First-principles data

Within DFT-PBEsol, FeSi2 in Fm-3m (+3.6% biaxial strain in the (001) plane) is found to have a lowest optical phonon at the zone centre (negative if imaginary) of 273.7 cm⁻¹.